Task: estimate the r2SCAN+rVV10 result for EuS2Sn (Pmc21, orthorhombic).
Answer: ΔEf -1.5 eV atom⁻¹

Task: estimate the r²SCAN result for CaMg6Pt3 (P-6m2, hexagonal).
Answer: ΔEf -0.6 eV atom⁻¹

Task: estimate the HSE06 result for Ba2O6PoTi (R3, rhombohedral).
Answer: ΔEf -2.5 eV atom⁻¹

Task: estimate the r2SCAN+rVV10 result for BaZnSiS4 (I222).
Answer: ΔEf -1.4 eV atom⁻¹

Q: What does r²SCAN give for IrPSi (Pmn21, orthorhombic)?
A: The ΔEf is -0.6 eV atom⁻¹.

Task: estimate the r²SCAN result for NpMnB4 (Cmmm).
Answer: ΔEf -0.6 eV atom⁻¹

Task: estimate the r2SCAN+U result for double perovskite Ca2FeO6W.
Answer: ΔEf -2.6 eV atom⁻¹